Computed values

Formula & Case & Functional & Remark & Result \\
\hline
4H-SiC(0001), with one H on each top Si atom, after adsorbing 12.2 O per nm² & removal of one surface atom as Si(g), 0.98 nm² slab cell & HSE06//r²SCAN+rVV10 & not checked against measurements; a rebuilt layer, which a real surface needn't reach; an upper bound; on the hexagonally stacked one of this polytype's two terraces & minimum removal energy over the sites sampled, any ligands coming from the surface 12.84 eV \\
ethylenediamine-assisted hydrolysis of the Si–O bond in SiF$_{3}$-OSi(OH)$_{3}$ (SiO$_{2}$ cluster model) in aqueous solution & 3 additional explicit water molecules, 1 M etchant, associative mechanism & r²SCAN-D4/SMD//B3LYP-D4 & this method missed its lab check & effective activation Gibbs energy at 25 °C (maximum rise above the lowest preceding minimum, reactants included) 42.5 kJ/mol; log10 k (Eyring, per bond, k in s⁻¹, 25 °C, 1 M etchant) 5.4 \\
Si & substitutional Te atom neighboring a substitutional B atom ($\mathrm{Te_{Si}}$–$\mathrm{B_{Si}}$), minimum-energy configuration at every charge state & HSE06 & a charge isn't stable at this strain & formation energy shift for q = 0 under -2% in-plane biaxial strain on (001), energetically preferred orientation -124 meV; formation energy shift for q = 0 under +2% in-plane biaxial strain on (001), energetically preferred orientation 29 meV \\
single O atom on β-phase Si$_{3}$N$_{4}$(0001) with surface densities of 6.0 nm⁻² OH and 6.0 nm⁻² NH & 0.67 adsorbates per nm² & r²SCAN+rVV10 & not checked against measurements; the surface is metastable, as it has a lower form; a bond of the surface opens & E$_{ads}$ (negative for stable adsorption) -2.40 eV; adsorption energy E$_{ads}$, with ½ E(O$_{2}$) as the adsorbate reference 0.43 eV \\